Simulation summary

Compound, Space group, Functional, Spectral extent of optical hyperbolicity [eV], ⟨ε_2^inter⟩ (800–2500 nm)
La3ScIn12, P4/mmm, r2SCAN meta-GGA, 0.00, 42
CaMgIn6, P4/mmm, r2SCAN meta-GGA, 0.00, 61
Y3Ni4, Cmcm, r2SCAN meta-GGA, 0.00, 44
Sr2Au4Sn3Bi, P-4m2, r2SCAN meta-GGA, 0.00, 36
SrRhPdSi2, I-4m2, r2SCAN meta-GGA, 0.00, 31
Sr3Au8Al3, C2/m, r2SCAN meta-GGA, 0.00, 46
Bi4As3, R-3m, r2SCAN+rVV10, 0.00, 90
Y4BiN3, P6_3/mmc, r2SCAN meta-GGA, 0.10, 23
Mg2Pt2Zn3, C2/m, r2SCAN meta-GGA, 0.00, 35
SrMg10Zn2, Fmmm, r2SCAN meta-GGA, 0.00, 62
ordered SrPt2Ga0.5Al1.5, P-4m2, r2SCAN meta-GGA, 0.00, 41
Y2AgIn2, C2/m, r2SCAN meta-GGA, 0.00, 35
La3Au2N, C2/c, r2SCAN meta-GGA, 0.00, 30
Mg6Ni5, Immm, r2SCAN meta-GGA, 0.00, 42
Sr2Mg17, R-3m, r2SCAN meta-GGA, 0.00, 54
Mg3Pd, Pnma, r2SCAN meta-GGA, 0.00, 46